DFT results

Q: What does HSE06 give for triclinic In2TaBr8 (P-1, No. 2)?
A: The largest magnitude of the magnetisation integrated over one Ta-centred atomic sphere is 0.48 Bohr magnetons.